{"formula": "La6In5Ga", "sg": "Cmmm", "xc": "r2SCAN", "volume-normalized absorption cross section of a small nanosphere in water (400–700 nm) [μm²/μm³]": 18, "volume-normalized absorption cross section of a small nanosphere in water (700–1350 nm) [μm²/μm³]": 3.9}
{"formula": "C3Ho2Mo2", "sg": "#12", "xc": "r2SCAN", "volume-normalized absorption cross section of a small nanosphere in water (400–700 nm) [μm²/μm³]": 14, "volume-normalized absorption cross section of a small nanosphere in water (700–1350 nm) [μm²/μm³]": 6.3}
{"formula": "CuSb2Sn", "sg": "#122", "xc": "r2SCAN+rVV10", "volume-normalized absorption cross section of a small nanosphere in water (400–700 nm) [μm²/μm³]": 14, "volume-normalized absorption cross section of a small nanosphere in water (700–1350 nm) [μm²/μm³]": 11}
{"formula": "Ba2Rh2Zn3", "sg": "#12", "xc": "r2SCAN", "volume-normalized absorption cross section of a small nanosphere in water (400–700 nm) [μm²/μm³]": 21, "volume-normalized absorption cross section of a small nanosphere in water (700–1350 nm) [μm²/μm³]": 6.0}
{"formula": "VMo5", "sg": "Cmmm", "xc": "r2SCAN", "volume-normalized absorption cross section of a small nanosphere in water (400–700 nm) [μm²/μm³]": 9.5, "volume-normalized absorption cross section of a small nanosphere in water (700–1350 nm) [μm²/μm³]": 3.8}
{"formula": "CNb10Si6", "sg": "#162", "xc": "r2SCAN", "volume-normalized absorption cross section of a small nanosphere in water (400–700 nm) [μm²/μm³]": 13, "volume-normalized absorption cross section of a small nanosphere in water (700–1350 nm) [μm²/μm³]": 4.5}
{"formula": "Cu4HfNi", "sg": "#216", "xc": "r2SCAN", "volume-normalized absorption cross section of a small nanosphere in water (400–700 nm) [μm²/μm³]": 14, "volume-normalized absorption cross section of a small nanosphere in water (700–1350 nm) [μm²/μm³]": 5.8}
{"formula": "In2NbS6Ta2", "sg": "#155", "xc": "r2SCAN", "volume-normalized absorption cross section of a small nanosphere in water (400–700 nm) [μm²/μm³]": 9.1, "volume-normalized absorption cross section of a small nanosphere in water (700–1350 nm) [μm²/μm³]": 1.9}